| crystal | symmetry | case | theory | magnetization M [μ_B/atom] |
|---|---|---|---|---|
| rambergite (MnS) | - | spins up-up-down-down | PBEsol+SOC | 0.00 |
| NiRhTaZn | I-4m2, No. 119 | on the lattice of TaRhPtZn | BLYP | 0.00 |
| CeVO4 | I41/a | - | HSE06 | 0.17 |
| HfTe6VW | P3m1, No. 156 | - | r2SCAN+rVV10 | 0.14 |